Simulation summary

The recoil ejection of Cl from the surface of (100)-oriented Si$_{0.5}$Ge$_{0.5}$ (2×1 surface reconstruction, termination of 1 Cl/dimer atom) (kick 25° from the outward normal at a random open azimuth to the Cl atom, which has 1 Cl-Ge bond to the surface and is outermost, 1.22 nm² cell at 0 K) was studied in r²SCAN (remark: Bader's method divides the host's own bonds unreliably), where its mean partial charge from Bader analysis on the germanium attached to it before momentum transfer equals 0.40 e.